Simulation summary

Zn_4 cluster on the clean Ti-terminated TiN(111) surface, unreacted with the surface by RPBE (remark: the same calculation in r2SCAN+rVV10 missed its lab check; a larger cell may hold a lower, longer shape; the program warned about an electronic state; the slab's magnetism may be an artefact) -> energy of the heaped or upright form less the flat-lying form 0.78 eV